Calculated properties

r2SCAN predicts that a free-standing (111) slab, 1.14 nm thick, of tantalum nitride (Fm-3m) (9 atomic layers, Ta-terminated on both sides, T = 300 K, transport along [10-1]) (remark: not checked against measurements) has a Sharvin conductance per unit width of 14.4 G₀/nm, a ballistic Landauer conductance per cross-sectional area G/A of 0.976 ×10¹⁵ S/m², a ballistic conductance per unit area normalised by its bulk value of 0.593 and a conductivity relative to bulk at the same constant relaxation time of 0.356.